First-principles data

## rhombohedral ordered ZnSe0.75S0.25 [R3m, rhombohedral], temperature: 600, bands: hse06, doping: 19
Boltzmann transport at a constant relaxation time (r2SCAN's bands fitted to HSE06's, with spin-orbit coupling) results
CRTA Seebeck coefficient α at 600 K for 10¹⁹ cm⁻³ electron doping: -165 μV K⁻¹
conductivity mass of electrons (n = 10¹⁹ cm⁻³, T = 600 K): 0.18 m_0
Nv*K* (n-type, 10¹⁹ cm⁻³, 600 K): 0.9
n-type PF_max (600 K, τ = 10 fs): 4.3 μW/(cm K²)
best-axis power factor S²σ at optimal electron doping at 600 K for a relaxation time of 10 fs: 4.4 μW/(cm K²)
ratio of the maximum n-type power factor along the best axis to the worst-axis power factor at the same carrier concentration and 600 K: 1.0

## monoclinic ordered MgGeAs1.5P0.5 [C2, monoclinic], temperature: 600, bands: hse06, doping: 19
Boltzmann transport at a constant relaxation time (r2SCAN's bands fitted to HSE06's, with spin-orbit coupling) results
CRTA Seebeck coefficient α at 600 K for 10¹⁹ cm⁻³ electron doping: -387 μV K⁻¹
conductivity mass of electrons (n = 10¹⁹ cm⁻³, T = 600 K): 0.34 m_0
Nv*K* (n-type, 10¹⁹ cm⁻³, 600 K): 5.0
n-type PF_max (600 K, τ = 10 fs): 66.4 μW/(cm K²)
best-axis power factor S²σ at optimal electron doping at 600 K for a relaxation time of 10 fs: 70.2 μW/(cm K²)
ratio of the maximum n-type power factor along the best axis to the worst-axis power factor at the same carrier concentration and 600 K: 1.1

## monoclinic SnRhS [P2_1/c, monoclinic], temperature: 600, bands: hse06, doping: 19
Boltzmann transport at a constant relaxation time (r2SCAN's bands fitted to HSE06's, with spin-orbit coupling) results
CRTA Seebeck coefficient α at 600 K for 10¹⁹ cm⁻³ electron doping: -492 μV K⁻¹
conductivity mass of electrons (n = 10¹⁹ cm⁻³, T = 600 K): 1.70 m_0
Nv*K* (n-type, 10¹⁹ cm⁻³, 600 K): 2.6
n-type PF_max (600 K, τ = 10 fs): 38.3 μW/(cm K²)
best-axis power factor S²σ at optimal electron doping at 600 K for a relaxation time of 10 fs: 46.9 μW/(cm K²)
ratio of the maximum n-type power factor along the best axis to the worst-axis power factor at the same carrier concentration and 600 K: 1.8

## orthorhombic ScCuSrTe3 [Cmcm, orthorhombic], temperature: 600, bands: hse06, doping: 19
Boltzmann transport at a constant relaxation time (r2SCAN's bands fitted to HSE06's, with spin-orbit coupling) results
CRTA Seebeck coefficient α at 600 K for 10¹⁹ cm⁻³ electron doping: -330 μV K⁻¹
conductivity mass of electrons (n = 10¹⁹ cm⁻³, T = 600 K): 0.57 m_0
Nv*K* (n-type, 10¹⁹ cm⁻³, 600 K): 1.2
n-type PF_max (600 K, τ = 10 fs): 11.1 μW/(cm K²)
best-axis power factor S²σ at optimal electron doping at 600 K for a relaxation time of 10 fs: 27.1 μW/(cm K²)
ratio of the maximum n-type power factor along the best axis to the worst-axis power factor at the same carrier concentration and 600 K: 9.5